compound; space group; system; theory; remark; result
ScZr3Zn8; P3m1; Hf substituting for Zr (next to 12 Zn and 4 Zr), 1 in 9; r2SCAN; -; substitution energy 0.24 eV
BrI3K2Pt; #38; -; PBEsol; doubtful; static dielectric constant 6.4
thortveitite (Sc2Si2O7); C2/m; Ir substituting for Si, 1 in 8; optB86b-vdW; -; "net spin moment of the cell 1 μB; largest spin moment on one atom 0.575 μB"
Ca2Cu2Ga; -; slab model of the (100) surface, ≈8 Å thick, Ca → Mg substitution at the outermost Ca sites; HISS; -; theoretical band gap 0.00 eV
InO4Ta; #12; -; LAK; doubtful: it includes the strain energy of another functional's geometry; formation energy -2.73 eV/atom
Ga2Hf6Pd; #189; v_Ga^{0} defect, pure-element reservoirs, 27-atom supercell; r2SCAN; -; formation energy 3.52 eV
AlGa2N3; #9; P_N defect (site 2 of 3), sublattice concentration 1/24; PET-OMat-S (machine-learned potential); -; substitution energy 2.67 eV
Ra2ZrO4; I4/mmm; (100) surface, 10.5 Å film; r2SCAN+rVV10; -; electron affinity 1.09 eV
AgCu4Ti3; #25; Au_Ag defect, sublattice concentration 1/4; SevenNet-l3i5 (machine-learned potential); -; substitution energy -0.68 eV
AlF6Fr2Tl(110) slab; #225; d_slab = 12.9 Å; HSE06; -; surface energy 0.23 J/m2
Se4Sn5(010) slab; #14; d_slab = 11.4 Å; HSE06; -; ionization energy 4.46 eV
BaMgS2; #62; -; r2SCAN; -; volume 26.4 Å³/atom
B8 AlP; -; Fe_Al defect, sublattice concentration 1/18; r2SCAN; -; "lattice constant a 3.591 Å; lattice constant c 5.677 Å; mean distance from the doped site to its 6 nearest neighbours 2.500 Å; change in volume per atom -0.493 %"
AlMoN2; #156; -; SevenNet-l3i5 (machine-learned potential); -; "shear modulus (Hill average) 58.17 GPa; Young's modulus (Hill average) 160.4 GPa; elastic constant C11 296.2 GPa; elastic constant C12 158.4 GPa; elastic constant C13 173.5 GPa; elastic constant C33 406.0 GPa"
GeSeTe; #24; -; optB86b-vdW; -; mean electron effective mass 0.29 m_e
Ca2SnO4; Pbam; (100) surface, 8.6 Å film; PBEsol; -; surface energy 1.62 J/m2
LaNiP; #194; Se_P defect, sublattice concentration 1/12; BEEF-vdW; -; density of states within about 0.4 eV of the Fermi level 0.559 states/eV per atom
α-cristobalite GeO2(100) slab; -; d_slab = 5.0 Å; TM; -; electron affinity 4.43 eV
In3S2Se2(010) slab; #12; d_slab = 9.6 Å; HSE06; -; density of states within about 0.2 eV of the Fermi level 0.095 states/eV per atom
C40 Si2V(11-20) slab; -; d_slab = 5.3 Å; r2SCAN+D3(BJ); -; surface energy 2.78 J/m2
Sc2Ag2SnS6; C2/m; (010) surface, 5.6 Å film; HSEsol; doubtful: it includes the strain energy of another functional's geometry; surface energy 0.96 J/m2
Al2GaRhSc3Sn2; -; slab model of the (010) surface, ~12 Å thick ({10-10} of the parent hexagonal lattice), outermost Sc replaced by Zr; HSE06; -; density of states within about 0.2 eV of the Fermi level 0.193 states/eV per atom
BaCaNi2Si2; #99; -; SG4; -; density of states within about 0.4 eV of the Fermi level 0.723 states/eV per atom
CdI2-type SiS2; P-3m1; sheet, 1 layer; r2SCAN+D3(BJ); -; mean electron effective mass 0.27 m_e